{"compound": "Al at the (11-22)[1-100] symmetric tilt boundary in hexagonal close-packed Ru", "system": "replacing Ru, 4.23 solute atoms per nm²", "method": "r²SCAN", "closest Al-Ru approach [angstrom]": 2.62, "net Bader charge of the Al solute atom [e]": 2.01, "solute-induced expansion normal to the boundary (relative to the clean boundary) [angstrom]": 0.00}